DFT results

Calculations on the reaction Rh(EtCp)* → Rh* + (EtCp)* on Rh(100) with harmonic transition-state theory on rev-vdW-DF2 (remark: this method missed its lab check on barriers; DFT didn't follow the whole path) yield a log10 of the forward rate constant in s⁻¹ (200 °C) of 2.5, a log10 of the forward rate constant in s⁻¹ (300 °C) of 4.1, a log10 of the forward rate constant in s⁻¹ (400 °C) of 5.3 and a log10 of the backward rate constant in s⁻¹ (300 °C, per site at unit coverages) of 1.3.

With harmonic transition-state theory on RPBE//rev-vdW-DF2, we obtain for the reaction Ir(C2H4)(acac)* → Ir(C2H4)* + acac* on Ir(100) (acac: acetylacetonate) (remark: the saddle is mainly another motion than the bond's breaking) a log10 of the forward rate constant in s⁻¹ (200 °C) of 10.7, a log10 of the forward rate constant in s⁻¹ (300 °C) of 11.0, a log10 of the forward rate constant in s⁻¹ (400 °C) of 11.3 and a log10 of the backward rate constant in s⁻¹ (300 °C, per site at unit coverages) of 7.8.

With harmonic transition-state theory on optB88-vdW//rev-vdW-DF2, we obtain for the reaction Ru(C2H5)Cp(CO)2* → Ru(C2H5)Cp(CO)* + CO* on Ru(10-15) precovered with 8.9 NH per nm² (1.69 nm² cell) (remark: the same calculation in rev-vdW-DF2 missed its lab check on clean surfaces' barriers; may be too fast, as any rise to the separated fragments isn't counted) a log10 of the forward rate constant in s⁻¹ (200 °C) of 9.7, a log10 of the forward rate constant in s⁻¹ (300 °C) of 10.4, a log10 of the forward rate constant in s⁻¹ (400 °C) of 10.9 and a log10 of the reaction probability per collision from the gas (300 °C, if the layer doesn't block it) of 0.0.

With harmonic transition-state theory on RPBE//rev-vdW-DF2, we obtain for the reaction Mo(CH2CHCH2)Cp(CO)2* → Mo(cyclo[CCHCHCHCH])(CH2CHCH2)(CO)2* + H* on Mo(321) precovered with 6.6 CO per nm² (1.67 nm² cell) (remark: an adsorbate's ring lies on the surface, and has nearly left its metal; the barrier may be far too high, as the path may not begin at the reactant's lowest pose; the barrier may be too low, as DFT didn't follow the whole path; may be too fast, as any rise to the separated fragments isn't counted) a log10 of the forward rate constant in s⁻¹ (200 °C) of -1.3, a log10 of the forward rate constant in s⁻¹ (300 °C) of 1.4 and a log10 of the forward rate constant in s⁻¹ (400 °C) of 3.3.